Calculations on Al3BGa2N6 (Cm) with DFT-PBE yield a theoretical Eg (direct) of 3.249 eV.
With HSE06@PBE, we obtain for MgSSeZn (R3m) (lattice parameters set to CdZnSSe values) a theoretical Eg (direct) of 2.785 eV.
With PBE0@PBE, we obtain for BrClCs2 (P4mm) (-0.5% (001) biaxial strain) a theoretical Eg (direct) of 6.359 eV.
Calculations on a nanosheet of HgSe2Sn with HSE06@PBE yield a theoretical Eg (direct) of 2.290 eV.
Calculations on a nanosheet of PtSe8SnZr2 (+1.6% uniaxial strain along the shortest lattice vector) with HSE06@PBE yield a theoretical Eg (direct) of 0.940 eV.
Calculations on TiSi2O6 (C2) (-0.75% biaxial strain in the (001) plane) with HSEsol yield a theoretical Eg (direct) of 5.999 eV.
Calculations on Li2HfO3 (lithium hafnate) (C2/m) (+1% (001) biaxial strain) with GW (G₀W₀@PBEsol) yield a theoretical Eg (direct) of 6.774 eV.
With DFT-HSE06, we obtain for S4SnZr (P3m1) (lattice parameters set to TiSnS4 values) a theoretical Eg (direct) of 2.100 eV.